Formula  System  Theory  Remark  Reaction threshold energy from thermochemistry at 0 K [eV]
electron-attachment-induced cleavage of vapor-phase GeF3(NH2) into neutral GeF2(NH2) and the atomic fluorine anion  -  r2SCAN-D4//ωB97X-D3(BJ)  not checked against measurements  1.93
gas-phase ion-pair formation e⁻ + Zn(CH2SiMe3)Cl → Zn(CH2SiMe3)⁺ + Cl⁻ + e⁻  -  r2SCAN-D4//ωB97X-D3(BJ)  not checked against measurements  8.03
gas-phase dissociative ionization e⁻ + guan → (CH3)2NC(N)NCH(CH3)2⁺ (rearranged) + iPr + 2 e⁻  parent molecule: the neutral radical of the N,N'-diisopropyl-2-dimethylamidoguanidinato ligand  B2GP-PLYP-D3(BJ)//ωB97X-D3(BJ)  not checked against measurements  7.93
process ZrS(g) + e⁻ → Zr⁺(g) + S(g) + 2e⁻  -  B2GP-PLYP-D3(BJ)//ωB97X-D3(BJ)  not checked against measurements; a ground state's spin is unsure; an atom's spin-orbit lowering may be too small  12.17
the gas-phase dissociative electron attachment e⁻ + InMe3(NH3) → InMe2(NH3)⁻ (as loosely held pieces) + CH3  -  ωB97M-V//ωB97X-D3(BJ)  not checked against measurements  1.95
gas-phase dissociative electron attachment e⁻ + YCl2(OEt) → YCl2⁻ + OEt  -  B2GP-PLYP-D3(BJ)//ωB97X-D3(BJ)  not checked against measurements; a structure keeps a stray imaginary mode  3.52
gas-phase dissociative ionization e⁻ + RhCp(CO)2 → Rh(CO)2 + Cp⁺ + 2 e⁻  -  ωB97M-V//ωB97X-D3(BJ)  not checked against measurements  12.05
electron-attachment-induced cleavage of vapor-phase LaCl2(SH) into neutral LaCl(SH) and the atomic chlorine anion  -  ωB97M-V//ωB97X-D3(BJ)  not checked against measurements  1.85